First-principles data

According to r2SCAN, an In atom (neighbours O at 2.10, 2.10, 2.11 and 2.15 Å; H at 1.85 Å; nearest metal Zn at 3.25 Å; 1.85 Å from the defect) at interstitial H (charge -1; as H on metal; nearest metals In at 1.9 Å, In at 2.1 Å, Ga at 3.1 Å, Zn at 3.3 Å and Zn at 3.5 Å) in a-InGaZnO4 at a low density of 5.24 g/cm³ (remark: such values missed their lab check, which had only other elements; a learned potential made the glass; usually not the lowest form at this charge) has a C_Q(¹¹⁵In) of 199 MHz and a quadrupole asymmetry parameter η of 0.27.